Simulation summary

PbSi9 (R3m), at 4 GPa by GFN1-xTB (tight binding) → theoretical energy gap 0.00 eV
Mg2CdZn3O6 (Pmmm), -0.8% biaxial strain in the (001) plane by DFT (PBEsol) → theoretical energy gap 0.88 eV
TaNb₂CuAl₇ (Cm, no. 8) by DFT (PBEsol) → theoretical energy gap 0.00 eV
ordered ZnS₀.₅Se₀.₅ (P3m1, no. 156), +1.5% biaxial strain in the (0001) plane by GLLB-SC → theoretical energy gap 2.89 eV